Computed values

bare β-Si3N4(0001), surface Si atom (bonded to H and 3 N; 0.3 Å below the adsorbate-free surface's top heavy atom) beside reacted SiH2(NEt2)2 (split into C8H21N2Si (on N and Si) and H (on Si)), coverage 0.67 per nm²
functional: r²SCAN ΔSCF on r²SCAN+rVV10 geometries
remark: its lab check passed, but had no case like this; the surface is metastable, as it has a lower form; other products may be lower
Si 2p3/2 BE (vs. E$_{vac}$ of the adsorbate-free surface, one-point calibration to experiment): 106.98 eV
silicon 2p3/2 core-electron binding energy shift (ΔCEBE) from the same level in the substrate: 0.17 eV
initial-state component of the Si 2p3/2 binding energy shift with respect to the substrate line: 0.14 eV
final-state component of the Si 2p3/2 CLS (referenced to the substrate line): 0.03 eV

Si(100)-2×1 surface saturated with H–Si–Si–NH$_{2}$ dimers, all oriented the same way within a row, surface Si atom (bonded to 3 Si, and to C of the adsorbate; 1.7 Å below the adsorbate-free surface's top heavy atom; one of 2 alike) beside reacted hexafluorobutadiene (turned into C4H4F6N2 (with H4N2 from the slab, on Si)), coverage 0.85 per nm²
functional: PBEsol ΔSCF on r²SCAN+rVV10 geometries
remark: its lab check passed, but had no case like this; other products may be lower
Si 2p3/2 BE (vs. E$_{vac}$ of the adsorbate-free surface, one-point calibration to experiment): 103.80 eV
silicon 2p3/2 core-electron binding energy shift (ΔCEBE) from the same level in the substrate: 0.41 eV

bare alpha-quartz SiO$_{2}$ (0001) with a siloxane (Si–O–Si) bridged termination, surface Si atom (bonded to 3 O, and to N of the adsorbate; 0.1 Å below the adsorbate-free surface's top heavy atom) beside the adsorbed product of the step SiMe3(NMe2) → SiMe3* + NMe2*, coverage 0.70 per nm²
functional: HSE06 ΔSCF on r²SCAN+rVV10 geometries
remark: its lab check passed, but had no case like this; the product may have lower forms
Si 2p3/2 BE (vs. E$_{vac}$ of the adsorbate-free surface, one-point calibration to experiment): 108.44 eV
silicon 2p3/2 core-electron binding energy shift (ΔCEBE) from the same level in the substrate: -0.60 eV

pristine molybdenum (110) substrate, Si atom (in SiH; bonded to H, and to 4 Mo of the surface) of reacted SiH3 (split into SiH (on Mo) and 2 × H (on Mo)), coverage 0.89 per nm²
functional: RPBE ΔSCF on r²SCAN+rVV10 geometries
remark: its lab check passed, but had no case like this; other products may be lower
BE(Si 2p3/2) relative to the Fermi edge with single-line experimental calibration: 98.66 eV

clean m-HfO$_{2}$(001), Si atom (bonded to 4 H, and to O and Hf of the surface) of intact adsorbed SiH4, coverage 0.95 per nm²
functional: PBEsol ΔSCF on r²SCAN+rVV10 geometries
remark: its lab check passed, but had no case like this; the surface is metastable, as it has a lower form; at best metastable, as a reacted form is lower; a bond of the surface opens
Si 2p3/2 BE (vs. E$_{vac}$ of the adsorbate-free surface, one-point calibration to experiment): 107.14 eV